Calculated properties

Task: estimate the r²SCAN+U result for Cu₄O₈Sr₃ [P2₁/c].
Answer: largest atom-resolved magnetic moment 0.64 Bohr magnetons, saturation magnetization 0.00 T and E(lowest non-FM order) − E(FM) -13 meV per magnetic atom

Task: estimate the r2SCAN result for Ti8N7 [P4/mmm] (remark: the magnetic order is undecided).
Answer: largest atom-resolved magnetic moment 0.15 Bohr magnetons, saturation magnetization 0.03 T, spin polarization ratio at the Fermi energy (absolute value) 2 % and E(lowest non-FM order) − E(FM) -2 meV per magnetic atom

Q: What does r²SCAN+U give for Ba₇Fe₂NaNb₃O₂₄Ti₃ [R3m]?
A: The largest atom-resolved magnetic moment is 4.03 Bohr magnetons, the saturation magnetization is 0.00 T and the E(lowest non-FM order) − E(FM) is -17 meV per magnetic atom.

Q: What does r²SCAN+U give for Ba₂CuO₃ [P4₂/mmc]?
A: The largest atom-resolved magnetic moment is 0.51 Bohr magnetons, the saturation magnetization is 0.00 T and the E(lowest non-FM order) − E(FM) is -148 meV per magnetic atom.